Computed values

In1 Sb1 Sn1 (#216), in the unit cell of InSnBi | r²SCAN | lowest zone-center optical phonon frequency (negative if imaginary): 60.51 cm-1
LuSbO4 (I41/a) | r2SCAN+D3(BJ) | lowest zone-center optical phonon frequency (negative if imaginary): 61.48 cm-1 | average electronic part of the relative permittivity: 4.241 | orientationally averaged refractive index in the long-wavelength limit: 2.059 | refractive index difference ne − no: -0.046
S3 Se2 Te1 Zn6 (#156), under biaxial strain of +1.5% in the (0001) plane | PBEsol | lowest zone-center optical phonon frequency (negative if imaginary): 31.48 cm-1
CuAgHgSnS4 (I-4), +2.25% biaxial strain in the (001) plane | r²SCAN | lowest zone-center optical phonon frequency (negative if imaginary): 33.08 cm-1